| Formula | System | Method | Remark | Adsorption energy, defined as E(adsorbate/surface) − E(surface) − E(free adsorbate) [eV] |
|---|---|---|---|---|
| tricarbonyl(2,3-dimethylbutadiene)ruthenium adsorbed on amorphous SiO2 with 2.1 OSiMe3 and 2.1 OH per nm² | coverage 0.69 per nm², intact | ωB97M-V//r2SCAN+rVV10 | not checked against measurements; one small patch, and a learned potential made the glass; the surface is metastable, as it has a lower form | -0.83 |